First-principles data

Q: What does DD-RSH-CAM give for the Taᵢ defect in zinc blende CdS (remark: a lower state may be missing; spin-orbit coupling matters here, and is left out; less sure for a partly filled d or f shell; an unsure finite-size correction; this method missed its lab check)?
A: The ε(5+/4+) − Ev is 0.66 eV and the Ec − ε(5+/4+) is 2.02 eV.

Q: What does optB88-vdW//r²SCAN+rVV10 give for (2,4-dimethylpentadienyl)(ethylcyclopentadienyl)ruthenium adsorbed on a full inhibitor layer of acetylacetone (enol) (bound by Hacac → C5H7O2* + ½ H2; 2.5 per nm²) on bare Ru(0001) (1.57 nm² cell) (remark: not checked against measurements)?
A: The adsorption energy for molecular (undissociated) adsorption, negative if favourable is -1.17 eV.

Q: What does LAK on r²SCAN geometries give for a Ga atom (neighbours O at 1.89, 1.89, 1.92, 2.01 and 2.02 Å; H at 2.14 Å; nearest metal Ga at 2.91 Å; 2.14 Å from the defect) at interstitial H (charge 0; as H on metal; nearest metals Zn at 2.0 Å, Ga at 2.1 Å, Ga at 2.6 Å, Ga at 2.9 Å and Ga at 3.2 Å) in amorphous In-Ga-Zn oxide (In:Ga:Zn = 1:4:1) (remark: a learned potential made the glass; this form is never the stable one in HSE06)?
A: The site-projected s spin magnetisation (PAW sphere) is -0.005 electrons, the p-orbital spin population in the atom's PAW sphere is -0.006 electrons and the net spin of d character in the atom's projector augmented-wave sphere is 0.006 electrons.

Task: estimate the DD-PBE0 result for interstitial H in amorphous In-Ga oxide (In:Ga = 1:1) (180-atom sample no. 4, Fermi level at the conduction band minimum, against ½H2) (remark: a learned potential made the glass; the activation energy is too high, to judge by measurements).
Answer: formation plus migration energy for long-range diffusion, from the lowest-energy site, charge state +1 0.75 eV